Simulation summary

Si2H6/Rh(211) with 1.7 acac nm⁻² preadsorbed, 1.78 nm² cell, acac: acetylacetonate by RPBE//rev-vdW-DF2 (remark: the same calculation in rev-vdW-DF2 missed its lab check on clean surfaces; it may split as it lands) -> adsorbate binding energy (negative = attractive) 0.23 eV
Al(Me-amd)Cl2 adsorbed on Al/Cu-terminated η2-CuAl(001) (axes b < c < a), Me-amd: N,N'-dimethylacetamidinate by r2SCAN+rVV10//rev-vdW-DF2 (remark: the same calculation in rev-vdW-DF2 missed its lab check) -> adsorbate binding energy (negative = attractive) -2.19 eV, formation energy referenced to solid Al and gas-phase CH4, NH3, HCl and H2 -0.80 eV